Calculated properties

Si: the Si(001) surface with 2 N and 2 H added, structure 18f26c by PBEsol → E − E_initial -2.46 eV